{"formula": "amorphous InGaZnO₄ with a low mass density of 5.53 g cm⁻³", "case": "O atom (bonded to 2 In and 1 Zn; 3.76 Å from the defect) at interstitial H (charge +1; as a hydroxyl; nearest metals In at 2.5 Å, Zn at 2.6 Å, In at 2.6 Å, Zn at 2.7 Å and Ga at 2.9 Å)", "xc": "LAK on r2SCAN geometries", "remark": "such values missed their lab check; a learned potential made the glass; includes a lasting rearrangement of the glass", "quadrupole coupling C_Q of ¹⁷O [MHz]": 4.59}